gaseous Nb(NtBu)Br2⁻, triplet, anion of: dibromo(tert-butylimido)niobium by ωB97M-V//ωB97X-D3(BJ) (remark: the singlet is spin-contaminated, so the true gap may differ much) -> electronic energy of the singlet relative to the triplet 0.15 eV